Calculated properties

At the r2SCAN level, Sc4GaSbO in Cmcm shows a ρ × λ (worst axis) of 32.2 ×10⁻¹⁶ Ω m² and a current spin polarisation P of 20 %. At the r2SCAN level, Ti₂Ta₄Nb in P-1 shows a ρ × λ (worst axis) of 9.39 ×10⁻¹⁶ Ω m². At the r2SCAN level, La₃ZrP₅ in P6₃/mcm shows a ρ × λ (worst axis) of 62.9 ×10⁻¹⁶ Ω m². At the r2SCAN level, Hf₂MoZn in P4/mmm shows a ρ × λ (worst axis) of 14.1 ×10⁻¹⁶ Ω m². According to r2SCAN, La₂Ru₅Si₄ in Fmmm has a ρ × λ (worst axis) of 55.0 ×10⁻¹⁶ Ω m². At the r2SCAN level, AgS in P6₃/mmc shows a ρ × λ (worst axis) of 213 ×10⁻¹⁶ Ω m². At the r2SCAN level, Ir₃Ga₄ in R-3m shows a ρ × λ (worst axis) of 22.6 ×10⁻¹⁶ Ω m². According to r2SCAN, Zr₄AgN₂ in Cmcm has a ρ × λ (worst axis) of 33.3 ×10⁻¹⁶ Ω m². At the r2SCAN level, Y2CuAl3 in Cm shows a ρ × λ (worst axis) of 23.9 ×10⁻¹⁶ Ω m² and a current spin polarisation P of 25 %. At the r2SCAN level, SrCa4Sn15 in P4/mmm shows a ρ × λ (worst axis) of 23.7 ×10⁻¹⁶ Ω m². According to r2SCAN, Ag₄Au₅Sn in P4/mmm has a ρ × λ (worst axis) of 12.7 ×10⁻¹⁶ Ω m². At the r2SCAN level, IrGe₂ in I4/mcm shows a ρ × λ (worst axis) of 16.9 ×10⁻¹⁶ Ω m². According to r2SCAN, NbV3W in C2/m has a ρ × λ (worst axis) of 8.94 ×10⁻¹⁶ Ω m² and a current spin polarisation P of -2 %. At the r2SCAN level, BaSr₂CaPt in P4/mmm shows a ρ × λ (worst axis) of 36.3 ×10⁻¹⁶ Ω m² and a current spin polarisation P of -17 %. According to r2SCAN, YFe₄Al₈ in I4/mmm has a ρ × λ (worst axis) of 26.0 ×10⁻¹⁶ Ω m² and a current spin polarisation P of 17 %. At the r2SCAN level, Sr₂PdAu₄Sn₃ in P-4m2 shows a ρ × λ (worst axis) of 30.8 ×10⁻¹⁶ Ω m². At the r2SCAN level, Ba2Pt2Zn in Immm shows a ρ × λ (worst axis) of 26.0 ×10⁻¹⁶ Ω m². According to r2SCAN, Cu₁₅Au₄Ge in P4/mmm has a ρ × λ (worst axis) of 11.0 ×10⁻¹⁶ Ω m². According to r2SCAN, Rh2Pt3Cu3 in Immm has a ρ × λ (worst axis) of 25.0 ×10⁻¹⁶ Ω m². At the r2SCAN level, RhPd₃Sn₂ in Pmc2₁ shows a ρ × λ (worst axis) of 41.4 ×10⁻¹⁶ Ω m². At the r2SCAN level, Sr₂Pd₂Ge₃ in Cmcm shows a ρ × λ (worst axis) of 58.8 ×10⁻¹⁶ Ω m². At the r2SCAN level, Ba₃Mg₂Au₄Zn₂ in P-3m1 shows a ρ × λ (worst axis) of 29.0 ×10⁻¹⁶ Ω m². At the r2SCAN level, SrLa₃Pd₈ in R3m shows a ρ × λ (worst axis) of 21.7 ×10⁻¹⁶ Ω m². According to r2SCAN, Ti2Pd5 in C2/c has a ρ × λ (worst axis) of 22.2 ×10⁻¹⁶ Ω m². According to r2SCAN+rVV10, Ni₂MnSe₆ in C2/m has a ρ × λ (worst axis) of 36.7 ×10⁻¹⁶ Ω m² and a current spin polarisation P of 62 %. According to r2SCAN, Y₄ZnAl₃ in Imm2 has a ρ × λ (worst axis) of 65.6 ×10⁻¹⁶ Ω m² and a current spin polarisation P of 12 %. At the r2SCAN level, HfZr₂InN in P4/mmm shows a ρ × λ (worst axis) of 37.5 ×10⁻¹⁶ Ω m². At the r2SCAN level, Ba8Ga2Sn in C2/m shows a ρ × λ (worst axis) of 108 ×10⁻¹⁶ Ω m² and a current spin polarisation P of 83 %. At the r2SCAN+rVV10 level, AgSbTe₂ in R-3m shows a ρ × λ (worst axis) of 38.3 ×10⁻¹⁶ Ω m². According to r2SCAN, WCrMn₂Fe₂Al₂ in P-4m2 has a ρ × λ (worst axis) of 47.6 ×10⁻¹⁶ Ω m². According to r2SCAN, Ag2Au2Ga3 in C2/m has a ρ × λ (worst axis) of 23.5 ×10⁻¹⁶ Ω m². At the r2SCAN level, LaZn in Pnma shows a ρ × λ (worst axis) of 23.0 ×10⁻¹⁶ Ω m².